Q: What does PBE+U give for NiTlSrF6 (No. 163)?
A: The lattice constant a is 5.831 Å and the lattice constant c is 10.17 Å.

Task: estimate the HSE06+D3(BJ)-ATM result for InSc3N4 (P-6m2) (+2.25% shear strain between [11-20] and [0001]).
Answer: calculated band gap 2.17 eV